When LuMn₂Ge₂ (#139) is calculated with DFT (PBEsol), the current weighted mean free path at 300 K is 2.8 nm and the size of the currents spin polarisation is 0.0 %.
When cubic perovskite strontium chromite (#221) is calculated with DFT (PBEsol), the current weighted mean free path at 300 K is 5.0 nm and the size of the currents spin polarisation is 0.0 %.
When double perovskite Ba₂NiOsO₆ is calculated with DFT (PBEsol), the current weighted mean free path at 300 K is 7.1 nm and the currents spin polarisation towards the majority is -37 %.
When MnCu₃ (#139) is calculated with DFT (PBEsol), the current weighted mean free path at 300 K is 34 nm and the currents spin polarisation towards the majority is 77 %.
When Fe₁₃Si₃ (#221) is calculated with DFT (PBEsol), the current weighted mean free path at 300 K is 4.4 nm and the currents spin polarisation towards the majority is 21 %.
We ran DFT (PBEsol) on MnFe₂ (#12) and found that its current weighted mean free path at 300 K is 2.3 nm and its size of the currents spin polarisation is 0.0 %.
We ran DFT (PBEsol) on ThCr₂Si₂ (#139) and found that its current weighted mean free path at 300 K is 2.9 nm and its size of the currents spin polarisation is 0.0 %.
We ran DFT (PBEsol) on TbMn6Ge6 (P6/mmm) and found that its current weighted mean free path at 300 K is 8.9 nm and its size of the currents spin polarisation is 0.0 %.